Calculated properties

## Pa2HfSiN2 in P6_3/mmc
DFT-r2SCAN results
formation energy: -1.24 eV atom⁻¹

## P42/mnm TiO2(100) on Fm-3m HoN(100)
r2SCAN+rVV10 results
work of interfacial separation: 0.676 J/m^2
shortest interfacial contact distance: 2.33 Å
interface dipole potential step ΔV: 1.43 eV